formula	space group	theory	energy relative to the P3221 structure [meV/atom]
SiO2	I4_1/amd, No. 141	GGA-PBE	232.1